ordered Hf₀.₅Ti₀.₅TaSe₄ (space group P-1, #2) / mBEEF / D(E) averaged from about 0.4 eV below to about 0.4 eV above EF: 0.419 states/eV per atom
Fe1 Hf1 Pd6 (space group P4/mmm, #123), neutral Fe_Pd center (next to 4 Hf and 8 Pd), periodic cell with 32 atoms / r2SCAN meta-GGA / D(E) averaged from about 0.4 eV below to about 0.4 eV above EF: 0.450 states/eV per atom / spin polarization near EF: -44.57 % / net magnetic moment of the simulation cell (spin only): 21.48 μ_B / maximum spin magnetic moment on a single atom: 3.670 μ_B
Au1 La4 Pt3 (space group Pmm2, #25), neutral Au_Pt center (site 3 of 3), periodic cell with 32 atoms / r2SCAN+SOC / D(E) averaged from about 0.4 eV below to about 0.4 eV above EF: 0.721 states/eV per atom
La1 P1 Pd1 (space group P6₃/mmc, #194), Ag_Pd center, 1-in-8 replacement / HSEsol+SOC (remark: doubtful) / D(E) averaged from about 0.4 eV below to about 0.4 eV above EF: 0.417 states/eV per atom
In1 Se3 Y4 (space group I4/mmm, #139), P_Se center (site 2 of 2), 1-in-15 replacement / r2SCAN+SOC / D(E) averaged from about 0.4 eV below to about 0.4 eV above EF: 0.281 states/eV per atom
Se3 Ta1 Te1 W1 (space group P3m1, #156), neutral Se_Ta center (next to 6 Se), periodic cell with 36 atoms / rVV10 (remark: doubtful: the cell may not be fully relaxed) / D(E) averaged from about 0.4 eV below to about 0.4 eV above EF: 0.325 states/eV per atom
Heusler MnCo2Si (space group Fm-3m), As substituting for Mn, 1 in 8 / MS-B86bl / D(E) averaged from about 0.4 eV below to about 0.4 eV above EF: 0.276 states/eV per atom / spin polarization near EF: 95.79 % / net magnetic moment of the simulation cell (spin only): 38 μ_B / maximum spin magnetic moment on a single atom: 3.165 μ_B
Al8 Co1 Ru7 (space group Cmmm, #65) / mBEEF / D(E) averaged from about 0.4 eV below to about 0.4 eV above EF: 0.690 states/eV per atom